Simulation summary

| compound | system | functional | remark | log10 of the equilibrium fractional coverage by the intact molecule, ignoring reactions (250 °C) |
|---|---|---|---|---|
| methylated amorphous SiO2 (a model of SiOCH), with 2.8 Si-CH3 and 1.4 OH per nm² | bis(ethylcyclopentadienyl)ruthenium adsorbed on a full inhibitor layer of butyltrihydroxysilane (bound by Si(nBu)(OH)3 → SiC4H11O3* + H*; 2.8 per nm²), 1.45 nm² cell, gas at 10 Pa | transition-state theory on rev-vdW-DF2//r2SCAN+rVV10 | not checked against measurements; one patch of a glass that a learned potential made; the slab may have a lower form; with estimated vibrations | -7.8 |